DFT results

Task: estimate the HSE06 result for Mg<sub>2</sub>SnSiP<sub>4</sub> (I-4).
Answer: calculated E<sub>g</sub> 2.34 eV

Task: estimate the HSE06 result for NbS<sub>2</sub>BrCl (P-1).
Answer: calculated E<sub>g</sub> 2.43 eV

Task: estimate the HSE06 result for Bi2TeO6 (P21/c).
Answer: calculated E<sub>g</sub> 3.04 eV

Q: What does HSE06 give for Ge<sub>2</sub>TeSe (R3m)?
A: The calculated E<sub>g</sub> is 0.76 eV.

Task: estimate the HSE06 result for NaAs<sub>4</sub>O<sub>6</sub>Br (P-31m).
Answer: calculated E<sub>g</sub> 4.15 eV

Q: What does HSE06 give for Ba<sub>7</sub>HfSn<sub>6</sub>O<sub>21</sub> (R-3)?
A: The calculated E<sub>g</sub> is 3.42 eV.

Task: estimate the r2SCAN+U result for GaCrO<sub>3</sub> (R3c).
Answer: calculated E<sub>g</sub> 2.94 eV

Q: What does rev-vdW-DF2 give for La4AuO4I3 (Amm2)?
A: The calculated E<sub>g</sub> is 2.57 eV.